First-principles data

1. BiSbP2Te6 (Cm): r2SCAN+D3(BJ) E_mix (ref. SbPTe3 and BiPTe3, both C2/m) 0.909 meV per atom